DFT results

pristine (0001) facet of Co, ordered monolayer of the carboxylic acid C13H10O2 (R-COOH → RCOO* + ½ H2, R = biphenyl-4-yl), 3.17 molecules/nm², 1 per cell by BEEF-vdW on rev-vdW-DF2 geometries (remark: not checked against measurements; uncertain by about 0.2 μB) => change in slab spin moment due to the molecular overlayer (ferromagnetic state) 0.0 μB per molecule